Al5 Cd1 Ga5 O16 (Cm), neutral V$_{\mathrm{O}}$ (site 12 of 12), 27-atom simulation cell by r²SCAN -> calculated widest gap near the Fermi level 2.475 eV, calculated gap between filled and empty levels 2.475 eV